4H-SiC [P63mc], vanadium (V, which isn't a vacancy) on Si's site next to interstitial H, 4H polytype, charge -1, spin 1/2, on the hexagonal site of Si, about Cs symmetry, nucleus: Si with 4 C at 1.84 to 1.89 Å, 3.13 Å from the atom with the most spin, mean of 2 alike
functional: DD-PBE0 on HSE06 geometries
remark: a mean over unlike nuclei or directions
N↑ − N↓ in the atom's Voronoi cell: 0.007 electrons

monoclinic hafnium oxide [P21/c], pair made of a substitutional Nb impurity at the Hf site and a substitutional Y impurity at the Hf site, charge -1, spin 1/2, about C1 symmetry, nucleus: O with 3 Hf at 2.10 to 2.28 Å and 1 Nb at 2.22 Å, 2.22 Å from the atom with the most spin
functional: r2SCAN on HSE06 geometries
N↑ − N↓ in the atom's Voronoi cell: 0.031 electrons